Computed values

yttrium silver silicide Y2AgSi3 (Fmmm) by r2SCAN => unscreened Drude ħω_p 2.79 eV, smallest eigenvalue of the unscreened plasma frequency tensor 2.65 eV, lowest bulk plasmon energy 15.36 eV, solar absorptance of an opaque sample 49 %, luminous transmittance of a 10 nm thick film 24 %, width of the energy range where the principal components of Re ε differ in sign 0.00 eV
intermetallic HfPtIn (P-62m) by r2SCAN => elastic shear modulus 69.6 GPa, modulus of elasticity in tension 183 GPa, Poisson's ratio (μ) 0.31, mass density 14.1 g/cm^3, bulk modulus B 159 GPa, universal anisotropy index (5G_V/GR + KV/KR − 6) 0.31
LaYCo17 (R3m) by r2SCAN => formation energy -0.03 eV/atom
sodium neodymium plutonium sulfide Na4NdPu3S8 (R-3m) by r2SCAN => CBM effective mass 8.40 m_0
Ag4MnCl6F (F-43m) by r2SCAN+U+rVV10 => Ag atomic magnetic moment μ(Ag) -0.07 Bohr magnetons, Mn atomic magnetic moment μ(Mn) 4.22 Bohr magnetons, Cl atomic magnetic moment μ(Cl) -0.04 Bohr magnetons
intermetallic BaYbZn2Sn2 (P-3m1) by r2SCAN => atomic volume 27.0 Å3/atom
lanthanum magnesium gold germanide LaMg2Au2Ge2 (R-3m) by r2SCAN => average volume of lanthanum atoms by Bader partitioning 23.2 Å3, average volume of magnesium atoms by Bader partitioning 6.1 Å3, average volume of gold atoms by Bader partitioning 29.0 Å3, average volume of germanium atoms by Bader partitioning 24.2 Å3
intermetallic Sr5Ca2 (C2/m) by r2SCAN => logarithmic volume derivative of the magnetic moment 2.55, bulk modulus B 13.3 GPa
intermetallic Ba8RhAu3 (C222) by r2SCAN => average volume of barium atoms by Bader partitioning 47.8 Å3, average volume of rhodium atoms by Bader partitioning 42.5 Å3, average volume of gold atoms by Bader partitioning 50.7 Å3
MnSbTe (P3m1) by r2SCAN+rVV10 => D(EF) 0.42 per eV per atom
Ni14RhCu (Amm2) by r2SCAN => partial DOS of Ni 3d states at EF per eV and Ni atom 1.18, partial DOS of Rh 4d states at EF per eV and Rh atom 0.87, partial DOS of Cu 3d states at EF per eV and Cu atom 0.34
SrGaGe (Imm2) by r2SCAN => Ge 4p electron count per atom (filled states) 3.3, centroid of the occupied Ge 4p PDOS (EF = 0) -3.16 eV
TlScGeI6 (P312) by r2SCAN+rVV10 => hull distance 35 meV atom⁻¹, cohesive energy of the solid 3.02 eV/atom, mass density 4.98 g/cm^3, formation energy per atom including spin-orbit coupling -0.840 eV/atom
YCu3As2 (P-3m1) by r2SCAN => formation energy -0.56 eV/atom
C8H16Cl3N4S2Sb (P-1) by r2SCAN+rVV10 => Sb–Cl nearest-neighbor distance 2.55 Å
potassium lead bromide K2Pb3Br8 (C2/m) by r2SCAN+rVV10 => occupied Br 4p band center relative to the valence band maximum -1.45 eV